Calculated properties

an isolated pair of neutral Na and Re atoms, lowest electronic state found, head-on collision, by centre-of-mass energy by scalar-relativistic ωB97M-V (remark: not checked against measurements) => distance of closest approach (at 300 eV) 0.745 Å, distance of closest approach (at 1000 eV) 0.530 Å, distance of closest approach (at 3000 eV) 0.3641 Å
isolated neutral Mg–Fe atom pair, lowest electronic state found, head-on collision, by centre-of-mass energy by scalar-relativistic MP2 (remark: not checked against measurements) => distance of closest approach (at 3000 eV) 0.2807 Å
isolated neutral He–Ge atom pair, lowest electronic state found, head-on collision, by centre-of-mass energy by scalar-relativistic LDA (remark: not checked against measurements) => distance of closest approach (at 1 eV) 1.518 Å, distance of closest approach (at 3 eV) 1.290 Å, distance of closest approach (at 10 eV) 1.036 Å, distance of closest approach (at 30 eV) 0.813 Å, distance of closest approach (at 100 eV) 0.577 Å, distance of closest approach (at 300 eV) 0.3805 Å
an isolated pair of neutral Rb and Au atoms, lowest electronic state found, head-on collision, by centre-of-mass energy by scalar-relativistic Hartree-Fock (remark: not checked against measurements) => distance of closest approach (at 1 eV) 2.294 Å, distance of closest approach (at 3 eV) 2.098 Å, distance of closest approach (at 10 eV) 1.790 Å, distance of closest approach (at 30 eV) 1.503 Å, distance of closest approach (at 100 eV) 1.207 Å, distance of closest approach (at 300 eV) 0.961 Å
isolated neutral Y–Pd atom pair, lowest electronic state found, head-on collision, by centre-of-mass energy by scalar-relativistic ωB97M-V (remark: not checked against measurements) => distance of closest approach (at 1000 eV) 0.676 Å, distance of closest approach (at 3000 eV) 0.4779 Å
isolated neutral S–Lu atom pair, lowest electronic state found, head-on collision, by centre-of-mass energy by scalar-relativistic ωB97M-V (remark: not checked against measurements) => distance of closest approach (at 1 eV) 1.723 Å, distance of closest approach (at 3 eV) 1.667 Å, distance of closest approach (at 10 eV) 1.529 Å, distance of closest approach (at 30 eV) 1.315 Å, distance of closest approach (at 100 eV) 1.044 Å, distance of closest approach (at 300 eV) 0.807 Å
isolated neutral F–Zr atom pair, lowest electronic state found, head-on collision, by centre-of-mass energy by scalar-relativistic PBE0 (remark: not checked against measurements) => distance of closest approach (at 1000 eV) 0.4493 Å, distance of closest approach (at 3000 eV) 0.2937 Å
isolated neutral Fe–Ag atom pair, lowest electronic state found, head-on collision, by centre-of-mass energy by scalar-relativistic MP2 (remark: not checked against measurements; less sure, as one determinant describes the pair poorly) => distance of closest approach (at 1 eV) 1.900 Å, distance of closest approach (at 30 eV) 1.329 Å
an isolated pair of neutral F and Se atoms, lowest electronic state found, head-on collision, by centre-of-mass energy by scalar-relativistic CCSD(T) (remark: not checked against measurements) => distance of closest approach (at 1 eV) 1.358 Å, distance of closest approach (at 3 eV) 1.306 Å, distance of closest approach (at 10 eV) 1.193 Å, distance of closest approach (at 30 eV) 1.041 Å, distance of closest approach (at 100 eV) 0.841 Å, distance of closest approach (at 300 eV) 0.636 Å
an isolated pair of neutral Kr and Cd atoms, lowest electronic state found, head-on collision, by centre-of-mass energy by scalar-relativistic CCSD(T) (remark: not checked against measurements) => distance of closest approach (at 1000 eV) 0.671 Å, distance of closest approach (at 3000 eV) 0.4735 Å
isolated neutral Ni–Ru atom pair, lowest electronic state found, head-on collision, by centre-of-mass energy by scalar-relativistic PBE0 (remark: not checked against measurements) => distance of closest approach (at 1 eV) 1.708 Å, distance of closest approach (at 3 eV) 1.626 Å, distance of closest approach (at 10 eV) 1.452 Å, distance of closest approach (at 30 eV) 1.254 Å, distance of closest approach (at 100 eV) 1.020 Å, distance of closest approach (at 300 eV) 0.807 Å
an isolated pair of neutral Ti and Zn atoms, lowest electronic state found, head-on collision, by centre-of-mass energy by scalar-relativistic PBE0 (remark: not checked against measurements) => distance of closest approach (at 1000 eV) 0.521 Å, distance of closest approach (at 3000 eV) 0.3591 Å
isolated neutral Co–Cd atom pair, lowest electronic state found, head-on collision, by centre-of-mass energy by scalar-relativistic LDA (remark: not checked against measurements) => distance of closest approach (at 1000 eV) 0.609 Å, distance of closest approach (at 3000 eV) 0.437 Å
isolated neutral Ne–Rb atom pair, lowest electronic state found, head-on collision, by centre-of-mass energy by scalar-relativistic Hartree-Fock (remark: not checked against measurements) => distance of closest approach (at 1 eV) 2.193 Å, distance of closest approach (at 3 eV) 1.891 Å, distance of closest approach (at 10 eV) 1.562 Å, distance of closest approach (at 30 eV) 1.238 Å, distance of closest approach (at 100 eV) 0.908 Å, distance of closest approach (at 300 eV) 0.683 Å
isolated neutral Cr–Rb atom pair, lowest electronic state found, head-on collision, by centre-of-mass energy by scalar-relativistic MP2 (remark: not checked against measurements; less sure, as one determinant describes the pair poorly) => distance of closest approach (at 1 eV) 2.320 Å, distance of closest approach (at 100 eV) 1.046 Å
an isolated pair of neutral K and Lu atoms, lowest electronic state found, head-on collision, by centre-of-mass energy by scalar-relativistic CCSD(T) (remark: not checked against measurements) => distance of closest approach (at 1000 eV) 0.595 Å
isolated neutral Co–Rb atom pair, lowest electronic state found, head-on collision, by centre-of-mass energy by scalar-relativistic LDA (remark: not checked against measurements) => distance of closest approach (at 1 eV) 1.752 Å, distance of closest approach (at 3 eV) 1.628 Å, distance of closest approach (at 10 eV) 1.444 Å, distance of closest approach (at 30 eV) 1.242 Å, distance of closest approach (at 100 eV) 1.002 Å, distance of closest approach (at 300 eV) 0.797 Å
an isolated pair of neutral Kr and Te atoms, lowest electronic state found, head-on collision, by centre-of-mass energy by scalar-relativistic LDA (remark: not checked against measurements) => distance of closest approach (at 1000 eV) 0.687 Å, distance of closest approach (at 3000 eV) 0.4824 Å
isolated neutral Li–C atom pair, lowest electronic state found, head-on collision, by centre-of-mass energy by scalar-relativistic PBE0 (remark: not checked against measurements) => distance of closest approach (at 1 eV) 1.268 Å, distance of closest approach (at 3 eV) 1.171 Å, distance of closest approach (at 10 eV) 0.917 Å, distance of closest approach (at 30 eV) 0.639 Å, distance of closest approach (at 100 eV) 0.4191 Å, distance of closest approach (at 300 eV) 0.2662 Å
isolated neutral Ar–Tc atom pair, lowest electronic state found, head-on collision, by centre-of-mass energy by scalar-relativistic LDA (remark: not checked against measurements) => distance of closest approach (at 1000 eV) 0.559 Å, distance of closest approach (at 3000 eV) 0.3825 Å
isolated neutral I–W atom pair, lowest electronic state found, head-on collision, by centre-of-mass energy by scalar-relativistic r2SCAN (remark: not checked against measurements; lacks spin-orbit coupling, which matters here) => distance of closest approach (at 1 eV) 2.041 Å, distance of closest approach (at 3 eV) 1.961 Å, distance of closest approach (at 10 eV) 1.794 Å, distance of closest approach (at 30 eV) 1.566 Å, distance of closest approach (at 100 eV) 1.273 Å
isolated neutral F–Bi atom pair, lowest electronic state found, head-on collision, by centre-of-mass energy by scalar-relativistic Hartree-Fock (remark: not checked against measurements) => distance of closest approach (at 300 eV) 0.753 Å, distance of closest approach (at 1000 eV) 0.528 Å, distance of closest approach (at 3000 eV) 0.3577 Å
isolated neutral Al–Kr atom pair, lowest electronic state found, head-on collision, by centre-of-mass energy by scalar-relativistic ωB97M-V (remark: not checked against measurements) => distance of closest approach (at 1 eV) 2.351 Å, distance of closest approach (at 3 eV) 2.000 Å, distance of closest approach (at 10 eV) 1.640 Å, distance of closest approach (at 30 eV) 1.334 Å, distance of closest approach (at 100 eV) 0.995 Å, distance of closest approach (at 300 eV) 0.722 Å
isolated neutral N–Ar atom pair, lowest electronic state found, head-on collision, by centre-of-mass energy by scalar-relativistic ωB97M-V (remark: not checked against measurements) => distance of closest approach (at 1000 eV) 0.329 Å, distance of closest approach (at 3000 eV) 0.1979 Å
isolated neutral Lu–Au atom pair, lowest electronic state found, head-on collision, by centre-of-mass energy by scalar-relativistic CCSD(T) (remark: not checked against measurements) => distance of closest approach (at 1 eV) 1.935 Å, distance of closest approach (at 3 eV) 1.860 Å, distance of closest approach (at 10 eV) 1.699 Å, distance of closest approach (at 30 eV) 1.488 Å, distance of closest approach (at 100 eV) 1.226 Å, distance of closest approach (at 300 eV) 0.994 Å
isolated neutral Ge–Rh atom pair, lowest electronic state found, head-on collision, by centre-of-mass energy by scalar-relativistic PBE0 (remark: not checked against measurements) => distance of closest approach (at 1 eV) 1.701 Å, distance of closest approach (at 3 eV) 1.642 Å, distance of closest approach (at 10 eV) 1.510 Å, distance of closest approach (at 30 eV) 1.330 Å, distance of closest approach (at 100 eV) 1.096 Å, distance of closest approach (at 300 eV) 0.859 Å
isolated neutral Ar–Co atom pair, lowest electronic state found, head-on collision, by centre-of-mass energy by scalar-relativistic MP2 (remark: not checked against measurements) => distance of closest approach (at 1 eV) 2.014 Å, distance of closest approach (at 30 eV) 1.169 Å, distance of closest approach (at 100 eV) 0.897 Å, distance of closest approach (at 300 eV) 0.691 Å, distance of closest approach (at 1000 eV) 0.4887 Å
isolated neutral N–Hg atom pair, lowest electronic state found, head-on collision, by centre-of-mass energy by scalar-relativistic Hartree-Fock (remark: not checked against measurements) => distance of closest approach (at 1 eV) 2.200 Å, distance of closest approach (at 3 eV) 1.777 Å, distance of closest approach (at 10 eV) 1.460 Å, distance of closest approach (at 30 eV) 1.178 Å, distance of closest approach (at 100 eV) 0.906 Å, distance of closest approach (at 300 eV) 0.688 Å
an isolated pair of neutral Ne and Sc atoms, lowest electronic state found, head-on collision, by centre-of-mass energy by scalar-relativistic r2SCAN (remark: not checked against measurements) => distance of closest approach (at 1 eV) 1.897 Å, distance of closest approach (at 3 eV) 1.634 Å, distance of closest approach (at 10 eV) 1.369 Å, distance of closest approach (at 30 eV) 1.116 Å, distance of closest approach (at 100 eV) 0.811 Å, distance of closest approach (at 300 eV) 0.590 Å
isolated neutral K–V atom pair, lowest electronic state found, head-on collision, by centre-of-mass energy by scalar-relativistic CCSD(T) (remark: not checked against measurements; less sure, as one determinant describes the pair poorly) => distance of closest approach (at 1 eV) 2.171 Å, distance of closest approach (at 3 eV) 1.858 Å
isolated neutral Re–Bi atom pair, lowest electronic state found, head-on collision, by centre-of-mass energy by scalar-relativistic ωB97M-V (remark: not checked against measurements; lacks spin-orbit coupling, which matters here) => distance of closest approach (at 1 eV) 2.118 Å, distance of closest approach (at 3 eV) 2.014 Å, distance of closest approach (at 10 eV) 1.829 Å, distance of closest approach (at 30 eV) 1.602 Å, distance of closest approach (at 100 eV) 1.307 Å
isolated neutral Na–Si atom pair, lowest electronic state found, head-on collision, by centre-of-mass energy by scalar-relativistic r2SCAN (remark: not checked against measurements) => distance of closest approach (at 1000 eV) 0.3534 Å, distance of closest approach (at 3000 eV) 0.2172 Å